GaAl3SbAs3 (P3m1) by PET-OMAD-S (machine-learned potential) -> formation energy per atom -0.29 eV/atom
tetragonal FeCo2Al3 (I4/mmm), I4/mmm configuration, 67% heteroatomic pairs by HSE06 hybrid DFT -> average DOS within approximately ±0.4 eV of the Fermi level 0.205 states/eV per atom
monoclinic Ca3TaO6 (C2/m), (100)-plane biaxial strain: +4.5% by AM05 -> average volume per atom 14.2 Å3/atom
anti-La2O3-type magnesium nitride by TM -> average electron effective mass 0.18 m0
tetragonal Ca2ScAg4Ge3 (P-4m2), lattice fixed to that of Ca2ScPd4Ge3 by DFT (PBEsol) -> C33 167.6 GPa, C44 17.53 GPa, Poisson's ratio (Voigt–Reuss–Hill average) 0.398, speed of sound (longitudinal, polycrystalline) 4.567 km s⁻¹, aggregate shear-wave velocity VS 1.883 km s⁻¹, Debye characteristic temperature from elastic data 238.2 K
rhombohedral Cu2Cr3VS8 (R-3m) by SevenNet-0 (machine-learned potential) -> C44 31.15 GPa, Poisson's ratio (Voigt–Reuss–Hill average) 0.345, speed of sound (longitudinal, polycrystalline) 5.847 km s⁻¹, aggregate shear-wave velocity VS 2.846 km s⁻¹, Debye characteristic temperature from elastic data 369.4 K
rhombohedral Ca2NiPdO6 (R-3), R-3 configuration, 0% heteroatomic pairs by PET-MAD-S 1.6 (machine-learned potential) -> ΔE vs. R3 order 13.97 meV per atom
monoclinic In5GaAl2Sb8 (Cm), (001)-plane biaxial strain: +3% by DFT (PBEsol) (remark: doubtful) -> total energy per atom referenced to zero strain 8.861 meV per atom